Calculated properties

crystal  case  functional  remark  core-level C 1s binding-energy shift (relative to C bonded to 3 H and Si in gaseous SiMe3F) [eV]
bare (100)-oriented silicon surface with asymmetric dimers in a primitive (2×2) pattern  C atom (bonded to 3 H and Si; one of 3 alike) of intact adsorbed SiMe3F, adsorbed at an areal density of 0.85/nm²  PBEsol ΔSCF on r2SCAN+rVV10 geometries  not checked against measurements; at best metastable, as a reacted form is lower  -0.30